SrPtGa$_4$ (Cmcm) by r2SCAN meta-GGA -> nearest neighbours (Pt–Ga) 2.47 Å, nearest neighbours (Ga–Ga) 2.67 Å, nearest neighbours (Sr–Ga) 3.02 Å
Li$_3$PaZr$_2$S$_6$ (C2/m) by r2SCAN meta-GGA -> nearest neighbours (Li–S) 2.59 Å, nearest neighbours (Zr–S) 2.63 Å, nearest neighbours (Pa–S) 2.70 Å
Y$_2$AgP$_2$O (C2/m) by r2SCAN meta-GGA -> nearest neighbours (Y–O) 2.21 Å, nearest neighbours (P–P) 2.24 Å, nearest neighbours (Ag–P) 2.47 Å
K2GaI3 (Immm) by r2SCAN+rVV10 -> nearest neighbours (Ga–I) 3.33 Å, nearest neighbours (K–I) 3.43 Å
PuPdP (P6$_3$/mmc) by r2SCAN meta-GGA -> nearest neighbours (Pd–P) 2.43 Å, nearest neighbours (Pu–Pd) 3.10 Å
Li2Cu2ZrSe4 (C2/m) by r2SCAN meta-GGA -> nearest neighbours (Cu–Se) 2.39 Å, nearest neighbours (Li–Se) 2.65 Å, nearest neighbours (Zr–Se) 2.70 Å
Cs2CeHo2Se6 (C2/m) by r2SCAN+rVV10 -> nearest neighbours (Ho–Se) 2.85 Å, nearest neighbours (Ce–Se) 2.86 Å, nearest neighbours (Cs–Se) 3.58 Å
Hf$_2$CoRhSb$_2$ (Pm) by r2SCAN meta-GGA -> nearest neighbours (Hf–Co) 2.59 Å, nearest neighbours (Co–Sb) 2.60 Å, nearest neighbours (Hf–Rh) 2.67 Å, nearest neighbours (Rh–Sb) 2.68 Å
Cu$_{13}$Fe$_2$Ge$_2$S$_{16}$ (P$\bar{4}$3m) by r2SCAN meta-GGA -> nearest neighbours (Fe–S) 2.23 Å, nearest neighbours (Cu–S) 2.25 Å, nearest neighbours (Ge–S) 2.25 Å
C$_{14}$H$_{14}$N$_2$O$_2$S$_2$ (P$\bar{1}$) by r2SCAN+rVV10 -> nearest neighbours (H–N) 1.02 Å, nearest neighbours (C–H) 1.08 Å, nearest neighbours (C–N) 1.34 Å, nearest neighbours (C–C) 1.38 Å, nearest neighbours (O–S) 1.43 Å, nearest neighbours (C–S) 1.68 Å
C$_{26}$H$_{32}$N$_4$NiO$_4$P$_2$S$_4$ (P$\bar{1}$) by r2SCAN+rVV10 -> nearest neighbours (P–S) 1.99 Å, nearest neighbours (N–Ni) 2.07 Å
rock-salt PrN by r2SCAN meta-GGA -> nearest neighbours (Pr–N) 2.61 Å
Sr$_3$CaCl$_4$F$_4$ (P4mm) by r2SCAN meta-GGA -> nearest neighbours (Ca–F) 2.39 Å, nearest neighbours (Sr–F) 2.47 Å, nearest neighbours (Ca–Cl) 3.01 Å, nearest neighbours (Sr–Cl) 3.05 Å
AgCoF$_4$ (Cmmm) by r2SCAN+U -> nearest neighbours (Co–F) 1.83 Å, nearest neighbours (Ag–F) 2.40 Å
YZn$_2$Al$_2$ (I4/mmm) by r2SCAN meta-GGA -> nearest neighbours (Zn–Zn) 2.37 Å, nearest neighbours (Zn–Al) 2.56 Å, nearest neighbours (Y–Zn) 3.11 Å
Na$_2$CuFeF$_7$ (Cc) by r2SCAN+U -> nearest neighbours (Cu–F) 1.89 Å, nearest neighbours (Fe–F) 1.92 Å, nearest neighbours (Na–F) 2.14 Å